Simulation summary

Compound; Space group; System; Theory; Result
CH adsorbed on Al/Sc-terminated Al3Sc(111) precovered with 13.8 Al per nm²; -; 1.16 nm² cell; rev-vdW-DF2; "q_ads (Bader) -2.09 e; work function change upon adsorption, ΔΦ -0.14 eV; upper end of the adsorbate's harmonic vibrational spectrum 2910 cm^-1"
LuCuSn; P6_3mc, no. 186; r2SCAN structure; LAK; "(ρ₀λ)_a, constant mean free path 46.7 ×10⁻¹⁶ Ω m²; ρ₀λ product along c (constant mean free path approximation) 110 ×10⁻¹⁶ Ω m²; ρ·λ (constant-MFP model, with ρ taken as 3/Tr σ) 57.8 ×10⁻¹⁶ Ω m²"